Crystal & Space group & System & Method & Work function φ [eV] \\
\hline
Ag3In(100) surface & I4/mmm & slab thickness = 8.3 Å & HSE06 hybrid DFT & 4.20 \\
Mg2Ir3Sb(10-10) surface & P-3m1 & slab thickness = 11.5 Å & r2SCAN meta-GGA & 4.14 \\